Calculated properties

At the r2SCAN+D3(BJ) level, Cd incorporated on the vanadium sublattice (Cd_{V}) in V2NbMoS8 (space group Imm2) (on 1 of 4 sublattice sites) shows a density of states within about 0.4 eV of the Fermi level of 0.487 states/eV per atom, a spin polarisation near the Fermi level of 23.04 %, a net spin moment of the cell of 2.448 μB and a largest spin moment on one atom of 1.064 μB. At the r2SCAN meta-GGA level, the (110) surface of AgCd (space group Pm-3m) (11.7 Å film) shows a surface energy of 0.82 J/m2.